| Crystal | Space group | Case | Theory | Result | observed |
|---|---|---|---|---|---|
| Cd3Se2S | Cc | - | r2SCAN | lattice thermal conductivity along the c axis at room temperature (BTE, r2SCAN) 6.96 W/m·K | - |
| Cu2 Se2 Si1 Te2 Zn1 | P1 | temperature: 300 | r2SCAN | lattice thermal conductivity along the c axis at room temperature (BTE, r2SCAN) 5.70 W/m·K | - |
| B2 Ca3 O6 | Pnnm | temperature: 300 | r2SCAN | lattice thermal conductivity along the c axis at room temperature (BTE, r2SCAN) 6.26 W/m·K | - |
| ordered Ga0.2Al0.8Sb | R3m | temperature: 300 | r2SCAN+rVV10 | lattice thermal conductivity along the c axis at room temperature (BTE, r2SCAN) 29.06 W/m·K | - |
| Cu4 Te4 Zr1 | P-43m | temperature: 300 | r2SCAN | lattice thermal conductivity along the c axis at room temperature (BTE, r2SCAN) 3.58 W/m·K | - |
| As1 In1 Te1 Zn1 | I212121 | temperature: 300 | r2SCAN | lattice thermal conductivity along the c axis at room temperature (BTE, r2SCAN) 6.38 W/m·K | - |
| Be2 Mg1 Te3 | Cmc21 | temperature: 300 | r2SCAN | lattice thermal conductivity along the c axis at room temperature (BTE, r2SCAN) 18.33 W/m·K | - |
| GeSiTe3 | R3 | temperature: 300 | r2SCAN+rVV10 | lattice thermal conductivity along the c axis at room temperature (BTE, r2SCAN) 0.45 W/m·K | - |
| Ag2 Cd1 S4 Si1 | Pc | temperature: 300, grain: 20 | r2SCAN | lattice thermal conductivity along the c axis at room temperature (BTE, r2SCAN) 0.55 W/m·K | - |
| Al2 Ge1 N4 Zn1 | Pmn21 | temperature: 300 | r2SCAN | lattice thermal conductivity along the c axis at room temperature (BTE, r2SCAN) 75.19 W/m·K | - |
| chalcopyrite CuGaTe2 | I-42d | temperature: 300 | r2SCAN | lattice thermal conductivity along the c axis at room temperature (BTE, r2SCAN) 11.79 W/m·K | thermal conductivity = 0.064 W/(cm K), or 6.4 W/(m K) (chalcopyrite) |
| Al4 Cd1 S1 Sb4 | I-4 | temperature: 300 | r2SCAN | lattice thermal conductivity along the c axis at room temperature (BTE, r2SCAN) 6.14 W/m·K | - |
| AgCuCdSiSe4 | I-4 | temperature: 300 | r2SCAN | lattice thermal conductivity along the c axis at room temperature (BTE, r2SCAN) 1.10 W/m·K | - |
| Cd2ScSbO6 | P21/c | temperature: 300 | r2SCAN | lattice thermal conductivity along the c axis at room temperature (BTE, r2SCAN) 4.09 W/m·K | - |
| Bi1 Sc1 Te3 | R3m | - | r2SCAN+rVV10 | lattice thermal conductivity along the c axis at room temperature (BTE, r2SCAN) 0.97 W/m·K; Λ50 at room temperature (phonon BTE, r2SCAN) 35.3 nm; 4-phonon to total scattering rate ratio for heat-carrying modes (phonon BTE, r2SCAN, 300 K) 7.6 % | - |
| LaVO4 | P21/c | temperature: 300 | r2SCAN | lattice thermal conductivity along the c axis at room temperature (BTE, r2SCAN) 2.53 W/m·K | - |